Simulation summary

| Crystal | Symmetry | Case | Functional | Result |
|---|---|---|---|---|
| Co4 Ti5 W1 | P4/mmm | - | PBEsol | electronic DOS in a window of about ±0.2 eV centered on the Fermi energy 1.040 states/eV per atom |
| Al4 Ga1 Si1 Y2 | Amm2 | (001) plane strained biaxially by -0.75% | r2SCAN+SOC | electronic DOS in a window of about ±0.2 eV centered on the Fermi energy 0.210 states/eV per atom |
| Se5 Te1 Ti2 Zr1 | P3m1 | (0001) plane strained biaxially by -3% | r2SCAN+rVV10 | electronic DOS in a window of about ±0.2 eV centered on the Fermi energy 0.253 states/eV per atom; strain energy Es 18.57 meV atom⁻¹; mean in-plane normal stress in the tension-positive convention -4.016 GPa |
| Cr5 W4 | P-3m1 | - | PBEsol | electronic DOS in a window of about ±0.2 eV centered on the Fermi energy 0.645 states/eV per atom |